DFT results

According to PET-OMat-S (machine-learned potential), a neutral native S interstitial (S_i) in Y2CS (R-3m) (supercell size: 28 atoms, reference: pure elements) has a defect formation energy of 1.43 eV.